| Crystal | Space group | System | Functional | Remark | Result |
|---|---|---|---|---|---|
| cubic RhAl | No. 221 | vacancy-mediated zinc diffusion, substitutional on the Rh site, paired with V_Rh | PBEsol on r²SCAN geometries | not checked against measurements; an upper bound; activation energies built on it missed their lab check | migration barrier (in all three dimensions) 3.51 eV; top of the highest hop in which the guest moves (above the lowest guest-vacancy pair) 1.22 eV |
| aqueous-phase conversion of [Ce(H2O)8]³⁺ to [Ce(C9H6NO)(H2O)6]²⁺ by uptake of C9H6NO⁻ and loss of 2 H2O | - | ligand, in any protonation state: 8-hydroxyquinolinate | ωB97M-V/SMD//B3LYP-D4 with no outer waters | this method missed its lab check; the method's mean absolute error on like measurements is 9.3 log units | log10 of the binding constant at 25 °C 13.8; standard Gibbs energy of reaction at 25 °C -78.9 kJ/mol |
| antiparallel bilayer of WGe2N4 in AbBcBbA AcCbCcA stacking | - | stacking written from the bottom layer up, anion sites capitalized | HSE06-D3(BJ) on r²SCAN+rVV10 geometries | not checked against measurements; sensitive to the layer spacing, which this method didn't relax | energy relative to AbBcBbA BaAcAaB stacking 133.29 meV per unit cell |
| ZnO (P63mc) with V on 2.78% of the Zn sites (1.2×10²¹ cm⁻³) | - | periodic array of neutral dopants, at the undoped r2SCAN lattice, no spin-orbit coupling | HSE06 on r²SCAN geometries | not checked against measurements | shift of the valence band edge on doping (aligned at the host's cores) -0.039 eV; spectral weight kept by the valence band edge 87 %; share of the valence band edge on V 0.2 %; shift of the conduction band edge on doping (aligned at the host's cores) -0.114 eV; spectral weight kept by the conduction band edge 99 %; share of the conduction band edge on V 0.9 % |
| reaction CH3OH* → CH3O* + H* on Ru(0001) precovered with 1.3 DMPD per nm² | - | 1.59 nm² cell, dmpd: 2,4-dimethylpentadienyl | optB88-vdW//rev-vdW-DF2 | the same calculation in rev-vdW-DF2 missed its lab check on clean surfaces' barriers; any barrier to entering the layer is left out | energy of the transition state relative to the gas-phase reactant -0.15 eV |
| Ca:HfO2, tetragonal P42/nmc, 3.12% cation-site substitution with 1.56% compensating and 1.56% additional uncompensated O-site vacancies | - | σ = 0, single SQS configuration, Hf31CaO62 | r²SCAN+rVV10 | not checked against measurements; the tetragonal cell is distorted, and is tetragonal only on average | mean optical permittivity 4.82 |
| thermal atomic layer deposition of Rh on Rh(100) using [RhCl(CO)2]2 and H2O | - | doses: 10 Pa for 2 s then 100 Pa for 10 s, with 5 s purges | a mean-field microkinetic model on rev-vdW-DF2 (worse than guessing on published processes) | this model missed its lab check; the model has no sink for the precursor's carbon, so any that stays limits growth; saturation is unsure, as dense layers rebuild the surface; self-limited growth | net Rh growth per cycle (200 °C) 7.2 atoms/nm² |
| α-cristobalite SiO2(101) surface with a single-silanol density of 4.9 nm⁻² | - | reaction O-Cr(acac)2* + H2O → O-Cr(OH)(acac)* + Hacac (co-reactant's ligand exchange; following O-H* + Cr(acac)3 → O-Cr(acac)2* + Hacac; the grafted Cr is bonded to one O and one OH of the surface), 1.63 nm² surface cell | r²SCAN+rVV10 | the saddle may be that of another motion | Cr-O distance at the transition state (a bond that the reaction breaks, longer of two) 2.09 Å; lower bound on the transition state's imaginary frequency 151 cm-1 |
| pristine Mo(110) | - | loss peak (mostly the umbrella of CH3 bonded to three Mo) in the infrared difference spectrum (after less before, reacting groups only, field normal to the surface, 20 cm-1 line width) of the step Me* → CH2* + H* (earlier: Me is adsorbed alone), cell area 1.1 nm² | r²SCAN+rVV10 | such values missed their lab check in r2SCAN+rVV10; the product may have lower forms | harmonic wavenumber 1254 cm-1 |
| alpha-As2Te3 | - | substitutional niobium impurity at the arsenic site (NbAs), Wyckoff letter i, multiplicity 4, bonded to 6 Te, mean bond length 2.87 Å | DD-RSH-CAM | - | distance from the Nb atom to its nearest neighbour, Te (charge +2) 2.61 Å; displacement of the Nb atom from the lattice site (charge +2) 0.05 Å; distance from the Nb atom to its nearest neighbour, Te (charge +1) 2.76 Å; displacement of the Nb atom from the lattice site (charge +1) 0.16 Å; distance from the Nb atom to its nearest neighbour, As (charge -2) 2.60 Å; displacement of the Nb atom from the lattice site (charge -2) 0.66 Å |
| tetragonal P42/nmc phase of HfO2 in which yttrium replaces 12.5% of the cations, filling consecutive cation planes normal to the polar phase's b axis one at a time, and 3.12% of the oxygen atoms are removed for charge balance | - | supercell of Hf28Y4O62, σ_ij = 0 for all components | DFT (PBEsol) | the same calculation in r2SCAN+rVV10 missed its lab check; the tetragonal cell is distorted, and is tetragonal only on average | mean static permittivity (at fixed strain) 27.2; lowest principal static permittivity (at fixed strain) 23.6; middle principal static permittivity (at fixed strain) 27.1; highest principal static permittivity (at fixed strain) 31.1 |
| Ti:HfO2 in the antipolar Pbca phase, 12.5 cation% Ti | - | epitaxially strained to the (001) plane of the polar phase at -2% biaxial strain, in its own lowest-energy orientation, single Hf28Ti4O64 SQS | DFT (PBEsol) | not checked against measurements | shortest edge of the pseudocubic cell 4.878 Å; middle edge of the pseudocubic cell 5.104 Å; longest edge of the pseudocubic cell 5.188 Å |
| magnesium at the coincidence interface of iridium (111) with silicon-terminated 3C-SiC(111) | - | one impurity atom per 0.77 nm², near-coincidence match of 4:3 surface cells, in-plane rotation 30°, misfit accommodated by straining SiC 1.9% and 1.9% | DFT (PBEsol) | the same calculation in r2SCAN missed its lab check; an idealized interface, with no sites tried inside the SiC; the conductor would break within itself first; includes a transfer of charge that parted faces wouldn't have | Rice-Wang change in the work of separation per solute atom (negative if embrittling) (solute on the SiC fracture surface) -0.21 eV |
| GeSe (amorphous) | - | one H2O molecule, at the limiting aperture of a single model cell, centered 1.66 Å from the closest atom of the undeformed glass, with a nearest contact of 2.19 Å from diffusant H to network Se | r²SCAN+rVV10 | not checked against measurements; a learned potential made the glass; a lower path may be missing | barrier to permeation (highest point of the easiest path through the glass, relative to the free gas) 0.79 eV; barrier to diffusion (highest point of the easiest path through the glass, relative to the lowest site) 1.34 eV; zero-point correction to the barrier to permeation 0.06 eV |
| intermediate in the aqueous cleavage of the Sn-O bond of Sn(CH3)(OH)2-OSn(OH)2CH3 (a cluster model of a tin-oxo resist) by HO2⁻ (keeping its O-O bond) | - | 3 further explicit waters, etchant at 1 mol/L, a path on which the metal first binds the new group; at this point: with the bond whole and a new group other than water on the metal | ωB97M-V/SMD//B3LYP-D4 | - | Sn-O Wiberg bond order (bond to the leaving group) 0.49; intrinsic atomic orbital charge on the central Sn 1.83 e; intrinsic atomic orbital charge on the leaving O -0.88 e |
| non-crystalline In–Ga–Zn oxide with [In]:[Ga]:[Zn] = 2:1:3 | - | O atom (bonded to 2 In, 1 Ga and 1 Zn at 1.89 to 2.25 Å), defect-free, melt-quenched sample 4 | r2SCAN meta-GGA | such values missed their lab check; a learned potential made the glass | quadrupole coupling C_Q of ¹⁷O -4.11 MHz; field-gradient asymmetry η 0.51 |
| free-standing 1H-MoS2 monolayer with one top-face S monovacancy and a single Cl atom on the sheet | - | saddle-point configuration for penetration | rev-vdW-DF2 on r²SCAN+rVV10 geometries | bonds of the sheet break open; new bonds form within the sheet; the guest pulls one of the sheet's atoms from its place | net spin moment 1 μB |
| H interstitial near the HfO2–Ge(001) interface | - | 0.4 Å into the Ge from interface 2, the lower (001) face of Ge against HfO2, bonded to 1 O at charge +1, bonded to 1 O at charge -1, Fermi level at the VBM of Ge, against H2 molecules | HSE06 hybrid DFT | one site in one model; its depth differs with its charge; not checked against measurements | formation energy (charge +1) -1.14 eV |
| gallium interstitial in amorphous TiO2 | - | q = +3, mean over supercells | r2SCAN meta-GGA | a learned potential made the glass | Bader charge of Ga (at the transition state of migration) 1.94 e; net spin moment (at the transition state of migration) 0.0 μB; distance from Ga to its nearest atom (at the transition state of migration) 1.76 Å; strain energy of the glass (at the transition state of migration) 5.32 eV |
| (0001) surface of β-Si3N4 covered by 6.0 NH2 and 6.0 NH per nm² | - | reaction Cr(CO)6 → Cr(CO)5* + CO (neutral ligand's displacement), 1.50 nm² surface cell | r²SCAN+rVV10 | - | zero-point correction to the activation barrier (from the adsorbed state) -0.05 eV; zero-point correction to the transition-state energy (relative to the separated reactants) -0.04 eV; zero-point correction to the adsorption energy before reaction 0.01 eV; zero-point correction to the reaction energy (from the separated reactants to the separated products) -0.03 eV |
| m-HfO2 | - | complex of a substitutional carbon impurity at the oxygen site and a substitutional yttrium impurity at the hafnium site (CO–YHf), charge 0, spin 1/2, on the O site with 3 Hf at a mean 2.08 Å, about C1 symmetry, nucleus: Hf with 7 O at 2.04 to 2.24 Å, 3.15 Å from the atom with the most spin | HSE06 hybrid DFT | - | net spin on the atom (in its Voronoi cell) 0.009 electrons; net s spin on the atom (in its PAW sphere) 0.001 electrons; net p spin on the atom (in its PAW sphere) 0.001 electrons; net d spin on the atom (in its PAW sphere) 0.008 electrons |
| (Y, V)-codoped t-HfO2 (P42/nmc) with dopants on 3.12% and 3.12% of cation sites, respectively | - | σ = 0, single SQS configuration, Hf30YVO64 | HSE06 hybrid DFT | not checked against measurements; the tetragonal cell is distorted, and is tetragonal only on average | shortest edge of the pseudocubic cell 5.072 Å; middle edge of the pseudocubic cell 5.088 Å; longest edge of the pseudocubic cell 5.218 Å |
| Pmc21 MgZnO2 doped with 2.6×10^21 cm^-3 Ga on Zn sites (12.5% substitution) | - | ordered alloy, periodically repeated neutral dopants, lattice constants fixed at the undoped r2SCAN values, no SOC | r2SCAN meta-GGA | not checked against measurements | shift of the valence band edge on doping (aligned at the host's cores) -0.116 eV; spectral weight kept by the valence band edge 89 %; share of the valence band edge on Ga 0.2 %; shift of the conduction band edge on doping (aligned at the host's cores) -0.214 eV; spectral weight kept by the conduction band edge 98 %; share of the conduction band edge on Ga 6.8 % |
| bare Al(111) | - | band of the antisymmetric C-H stretch of CH3 bonded to Si (4 modes per cell) at the reacting site after the step SiMe3* → SiMe2* + Me* (earlier: SiMe3(NMe2) dissociates at its bond to NMe2), 1.1 nm² cell | rev-vdW-DF2 | not checked against measurements; the product may have lower forms | infrared intensity (per cell, field normal to the surface) 6.7 km/mol |
| polar orthorhombic (Pca21) ZrO2 with Nd on 6.25% of the cation sites and compensating vacancies on 1.56% of the O sites | - | (001) film at -2% biaxial strain, one quasi-random Zr30Nd2O63 cell | r2SCAN meta-GGA | not checked against measurements; 4f levels left out | calculated band gap (counting any defect levels) 3.84 eV |
| Sb substituted at the Ta position in non-crystalline Ru37Ta37N26 | - | arithmetic mean over sites | RPBE on r²SCAN geometries | not checked against measurements; a learned potential made the glass; some hops end in hardly any well; only 2 sites gave a value; sites were chosen for an easy hop of the host's atom | barrier to hop into a neighbouring Ta vacancy 0.73 eV |
| a-Ga-Zn-O (cation ratio Ga:Zn = 2:1) | - | O atom (bonded to 2 Ga and 1 Zn; to 2 Ga and 2 Zn without the defect; 3.46 Å from the defect) at interstitial H (charge -1; as H on metal; nearest metals Ga at 1.5 Å, Ga at 3.3 Å, Zn at 3.3 Å, Ga at 3.3 Å and Ga at 3.4 Å) | LAK on r²SCAN geometries | such values missed their lab check; a learned potential made the glass; usually not the lowest form at this charge; includes a lasting rearrangement of the glass | quadrupole coupling C_Q of ¹⁷O 6.01 MHz |
| pristine RuAl(110) | - | ordered monolayer of the carboxylic acid C5H10O2 (R-COOH → RCOO* + ½ H2, R = butyl), molecules packed at 3.19 per nm², 2 to a cell | optB88-vdW on rev-vdW-DF2 geometries | this kind of calculation missed its lab check; r2SCAN+rVV10's magnetism here may be an artefact; such changes were mostly too negative; noisy by about 0.05 eV | change in work function on coating -1.13 eV |
| elementary step Si3H8* → SiH3SiHSiH3* + H* on CoSi(100) (Co/Si termination, Cl precoverage 8.5 nm⁻²) | - | surface cell area 1.17 nm² | harmonic transition-state theory on rev-vdW-DF2 | this method missed its lab check on clean surfaces' barriers; the surface itself rearranges; it may split as it lands; the layer rearranges into a higher form than its reference, and a lower one may exist; the barrier may be too low, as DFT didn't follow the whole path | log10 of the forward rate constant in s⁻¹ (200 °C) -3.7; log10 of the forward rate constant in s⁻¹ (300 °C) -1.2; log10 of the forward rate constant in s⁻¹ (400 °C) 0.5 |
| oxidative addition reaction RhCl3 + Cl2 → RhCl5 in the gas phase | - | - | ωB97M-V//ωB97X-D3(BJ) | this method missed its lab check on activation energies; a ground state's spin is unsure; part of the path wasn't followed, so the barrier may be higher | activation enthalpy at 298 K (from separated reactants, triplet path) 45.5 kJ/mol |
| orthorhombic Si2CN4 | No. 41 | substitutional calcium impurity at the silicon site (CaSi) | DD-RSH-CAM | - | transition level above valence band (+1/0) 1.42 eV; transition level below conduction band (+1/0) 6.03 eV; transition level above valence band (0/-1) 2.26 eV; transition level below conduction band (0/-1) 5.20 eV; transition level above valence band (-1/-2) 2.67 eV; transition level below conduction band (-1/-2) 4.79 eV |
| Ga DB backed by three N atoms near the interface of SiO2 with the polar faces of GaN | - | 0.7 Å into the GaN from interface 1, the Ga face, (0001), of GaN against SiO2, total charge 0, reaction: among the atoms of Ga-H + HCl, a step that breaks Ga-H and O-H and forms Ga-Cl and H-H | HISS | one path at one site in one model; a more direct path may be much lower; not checked against measurements | forward barrier 0.47 eV; reverse barrier 0.54 eV |